[r2SCAN+rVV10] NaVCl6 (sodium vanadium chloride) (C2/c): energy above competing phases = 39 meV/atom
[r2SCAN+U] La2Cu2O5 (lanthanum copper oxide) (C2/c): energy above competing phases = 30 meV/atom
[r2SCAN+rVV10] YAl3(BO3)3(OH)3 (R3): energy above competing phases = 24 meV/atom
[rev-vdW-DF2] SrZnOS (R3m): energy above competing phases = 24 meV/atom
[DFT-r2SCAN] PtSnS (platinum tin sulfide) (R3): energy above competing phases = 34 meV/atom
[DFT-r2SCAN] ScSbO4 (Cmmm): energy above competing phases = -83 meV/atom
[DFT-r2SCAN] Mg14Ti7O12N9 (P-3m1): energy above competing phases = 7 meV/atom, states at Fermi level = 0.11 per eV per atom
[DFT-r2SCAN] CuP2 (copper phosphide) (P2_1/c): energy above competing phases = -23 meV/atom
[DFT-HSE06] BiGaO3 (bismuth gallium oxide) (R3c) (remark: with spin-orbit coupling): energy above competing phases = 83 meV/atom
[r2SCAN+rVV10] Hg3ZnAu8O16 (mercury zinc gold oxide) (P-4): energy above competing phases = 22 meV/atom
[DFT-r2SCAN] Pt2Ag2Be intermetallic (P6_3/mmc): energy above competing phases = 45 meV/atom
[DFT-r2SCAN] Sc3TiB8 (scandium titanium boride) (P6/mmm): energy above competing phases = 6 meV/atom, states at Fermi level = 0.27 per eV per atom
[DFT-r2SCAN] Li6Zn2Ta5Sb5O30 (P1): energy above competing phases = 38 meV/atom
[rev-vdW-DF2] double perovskite Cs2InSbCl6 (remark: with spin-orbit coupling): energy above competing phases = 83 meV/atom
[DFT-r2SCAN] Ag2InAlSe4 (I-4): energy above competing phases = 1 meV/atom
[DFT-r2SCAN] Lu3O4F (C2/m): energy above competing phases = 60 meV/atom
[DFT-r2SCAN] KTaSb2O6 (Pa-3): energy above competing phases = 49 meV/atom
[DFT-r2SCAN] BAsO3 (Cc): energy above competing phases = 27 meV/atom
[DFT-r2SCAN] Sc3MgO (scandium magnesium oxide) (Pm-3m): energy above competing phases = -21 meV/atom, states at Fermi level = 0.52 per eV per atom
[DFT-r2SCAN] Al2Ti2SnGeSiO13 (P3): energy above competing phases = 52 meV/atom
[DFT-HSE06] PbGa2O5 (lead gallium oxide) (C2/c): energy above competing phases = 71 meV/atom
[DFT-r2SCAN] SrLu3GaSiO9 (P21/c): energy above competing phases = 37 meV/atom
[DFT-r2SCAN] Zr3TaNi2 (Fd-3m): energy above competing phases = 85 meV/atom, states at Fermi level = 1.03 per eV per atom
[r2SCAN+rVV10] Cs2W3Mo3Se3S3 (P-6): energy above competing phases = 31 meV/atom